DFT results

MgZnO2 (Pmc2₁) with 12.5% Mo substitution for Mg (2.6×10²¹ cm⁻³), ordered alloy, periodic array of neutral dopants, at the undoped r2SCAN lattice, site symmetry 1, no spin-orbit coupling | HSE06 on r2SCAN geometries (remark: not checked against measurements; the host is distorted throughout the cell; another form is close in energy, and other methods may prefer it) | computed mean energy of the minority-spin Mo d level in the gap (above the valence band edge) 2.91 eV | computed bottom of the minority-spin Mo d level in the gap (above the valence band edge) 2.75 eV | computed top of the minority-spin Mo d level in the gap (above the valence band edge) 3.02 eV | filling of the minority-spin Mo d level in the gap 100 % | share on Mo of the minority-spin Mo d level in the gap 29 %